| formula | symmetry | method | permittivity at 633 nm (ε1) | permittivity at 633 nm (ε2) |
|---|---|---|---|---|
| BaNi2Sn2 | C2/m | r2SCAN | -2.9 | 12 |